We ran DFT (r2SCAN) on FeNiGe [F-43m] and found that its maximum atomic magnetic moment μ_max is 3.27 Bohr magnetons, its magnetization is 1.07 T, its absolute DOS spin polarization at EF is 4 % and its E(lowest non-FM order) − E(FM) is 34 meV per magnetic atom.
We ran DFT (r2SCAN) on ZrVGe [I4/mmm] and found that its maximum atomic magnetic moment μ_max is 1.26 Bohr magnetons, its magnetization is 0.00 T, its absolute DOS spin polarization at EF is 0.00 % and its E(lowest non-FM order) − E(FM) is -49 meV per magnetic atom.
When Ba₇CuNb₁₆O₄₈ [P1] is calculated with r2SCANh (remark: the magnetic order is undecided), the maximum atomic magnetic moment μ_max is 0.67 Bohr magnetons and the magnetization is 0.01 T.
We ran DFT (r2SCAN) on Mn₃Ni₂Si [Fd-3m] (remark: the magnetic order is undecided) and found that its maximum atomic magnetic moment μ_max is 3.75 Bohr magnetons, its magnetization is 0.65 T, its absolute DOS spin polarization at EF is 15 % and its E(lowest non-FM order) − E(FM) is -1 meV per magnetic atom.
When HgZn₃₈PtTe₄₀ [Pm] is calculated with r2SCAN+rVV10 (remark: the magnetic order is undecided), the maximum atomic magnetic moment μ_max is 0.50 Bohr magnetons, the magnetization is 0.00 T, the absolute DOS spin polarization at EF is 0.00 % and the E(lowest non-FM order) − E(FM) is -3.2 meV per magnetic atom.
When Ba₇Sr₁₆Fe₁₆SnN₃₂ [P1] is calculated with DFT (r2SCAN), the maximum atomic magnetic moment μ_max is 1.79 Bohr magnetons and the magnetization is 0.00 T.
We ran r2SCAN+U+rVV10 on AgNiF₆ [P-1] and found that its maximum atomic magnetic moment μ_max is 0.55 Bohr magnetons, its magnetization is 0.00 T and its E(lowest non-FM order) − E(FM) is -4 meV per magnetic atom.
When Sc₆TaTe₇I₇ [P-3] is calculated with r2SCAN+D4 (remark: the magnetic order is undecided), the maximum atomic magnetic moment μ_max is 1.09 Bohr magnetons and the magnetization is 0.00 T.
We ran r2SCAN+rVV10 on LiB₃₂N₃₂ [P-3m1] (remark: the magnetic order is undecided) and found that its maximum atomic magnetic moment μ_max is 0.08 Bohr magnetons and its magnetization is 0.02 T.
When Ni₆NbMo₂SbO₁₇ [R3] is calculated with r2SCAN+U+rVV10 (remark: the magnetic order is undecided), the maximum atomic magnetic moment μ_max is 1.71 Bohr magnetons, the magnetization is 0.15 T and the E(lowest non-FM order) − E(FM) is -7 meV per magnetic atom.
We ran r2SCAN+U+rVV10 on TlFe(CO₃)(SeO₃) [R3] and found that its maximum atomic magnetic moment μ_max is 3.99 Bohr magnetons, its magnetization is 0.00 T and its E(lowest non-FM order) − E(FM) is -11 meV per magnetic atom.
We ran DFT (r2SCAN) on Ti₄Sn₂O₉ [C2] and found that its maximum atomic magnetic moment μ_max is 0.47 Bohr magnetons and its magnetization is 0.11 T.